{"formula": "CaRh₂As₂", "sg": "I4/mmm", "xc": "DFT (r2SCAN)", "volume [Å³/atom]": 18.1}